Simulation summary

Crystal & Case & Method & Remark & Result \\
\hline
methylated amorphous SiO2 (a model of SiOCH), with 2.8 Si-CH3 and 1.4 OH per nm² & reaction benzotriazole → C6H4N3* + H* (by N-H scission, opening one of the surface's Si-O bonds), 1.45 nm² cell & ωB97M-V//r2SCAN+rVV10 & r2SCAN+rVV10 missed its lab check on barriers; one patch of a glass that a learned potential made; the slab may have a lower form & activation barrier (from the adsorbed state) 1.97 eV; transition-state energy (relative to the separated reactants) 1.03 eV \\
slab of Si(111) whose top-layer atoms are each capped with one H & etch step (*Si)3Si• + CF3I(g) → (*Si)3SiI + CF3(g) (the dangling bond taking I from CF3I), 1.15 nm² cell & r2SCAN+rVV10 & this method missed its lab check on barriers; a barrierless path may exist; semilocal DFT tends to lower or remove radicals' barriers & activation barrier (from the adsorbed state) 0.26 eV; transition-state energy (relative to the separated reactants) -0.05 eV; reverse barrier (from the adsorbed products) 0.83 eV; overall barrier (largest rise from any state to a later one, desorption included) 0.26 eV \\